GaAgMgSe$_3$ in Cm was studied in DFT (PBEsol), where its bulk modulus equals 54 GPa.
MoY$_6$O$_{12}$ in R$\bar{3}$ (ε_[11$\bar{2}$0] = -1.5%, uniaxial) was studied in hybrid DFT (HSE06), where its calculated band gap equals 3.63 eV.